Simulation summary

Within DFT (LDA), In3Sn2GeSb3 (R3) (remark: doubtful: it includes the strain energy of another functional's geometry) is found to have a ΔH_mix relative to InSnSb (P3m1) and InGeSb (P3m1) of 6.227 meV atom⁻¹.